{"compound": "4H-SiC", "space_group": "#186", "system": "vacancy–magnesium defect pair (VC–MgSi), 4H polytype, charge -2, on the C site with 4 Si at 1.88 to 1.90 Å and the Si site with 4 C at 1.88 to 1.89 Å, atom: Si with 3 C at 1.90 to 1.93 Å, 1.9 Å from the defect", "method": "DFT (r2SCAN)", "remark": "the vacancy's electrons may be shared out unevenly", "QTAIM atomic charge of Si in the ground state [e]": 1.56, "Bader charge difference Δq of Si (defective minus pristine crystal) [e]": -1.17}
{"compound": "(101) face of alpha-cristobalite SiO2 carrying 4.9 hydroxyls per square nanometre as single silanols", "system": "Si atom (in C8H24GeO2SbSi2; bonded to 3 C and Sb; one of 2 alike) of the adsorbed product of the step O-Ge(OMe)3* + Sb(SiMe3)3 → O-Ge(OMe)2(Sb(SiMe3)2)* + SiMe3(OMe) (earlier: Ge(OMe)4 binds at O-H and loses OMe as MeOH), adsorbed at a surface density of 0.61 × 10¹⁴ per cm²", "method": "r2SCAN on r2SCAN+rVV10 geometries", "remark": "the product may have lower forms; less sure, as electrons probably drifted into a level that the hole pulls down", "QTAIM charge of Si in the presence of the core hole, including the hole's charge [e]": 1.23, "gain in QTAIM electron population of the adsorbate due to the core hole (exaggerates the charge transfer)": 0.07}